Calculated properties

We ran r2SCAN with HSE06 band edges on the gallium nitride (000-1)–Rh3Se8 interface (remark: this method failed its lab check) and found that its barrier height ΦBn is 2.51 eV and its barrier height ΦBp is 0.64 eV.